Compound, Space group, Case, Functional, Surface energy [J/m2]
ordered AgIn₀.₅Al₀.₅O₂, P-3m1, (11-20) face, r²SCAN, 0.77